Computed values

HSE06 run on Mo₂Nb₂Zr (0 0 1) (Cmcm), 7.0 Å film finished: DOS near E_F (about ±0.2 eV) = 0.871 states/eV per atom
HSE06 run on Sc3GeTe2 (Fddd), (001) surface, 6.0 Å film finished: DOS near E_F (about ±0.2 eV) = 0.390 states/eV per atom
HSE06 run on HfTaNb (P3m1) finished: DOS near E_F (about ±0.2 eV) = 1.044 states/eV per atom, Fermi velocity averaged over the Fermi surface = 3.739 10⁵ m/s
r2SCAN run on Au₆RhZr₂ (0 0 1) (C2/m), 6.2 Å film (remark: doubtful) finished: DOS near E_F (about ±0.2 eV) = 0.701 states/eV per atom
r2SCAN run on Mg₂NbPd₃ (1 0 1) (P4/mmm), 8.5 Å film finished: DOS near E_F (about ±0.2 eV) = 0.578 states/eV per atom
HISS+SOC run on marcasite-type NiSe₂ finished: DOS near E_F (about ±0.2 eV) = 0.119 states/eV per atom
HSEsol run on PtNiAl2, (110) film, about 8 Å thick, with Ga for the outermost Al (remark: doubtful) finished: DOS near E_F (about ±0.2 eV) = 0.332 states/eV per atom
HSE06 run on CsCl-type LaTl (1 1 0) (Pm3̄m), 8.3 Å film finished: DOS near E_F (about ±0.2 eV) = 1.190 states/eV per atom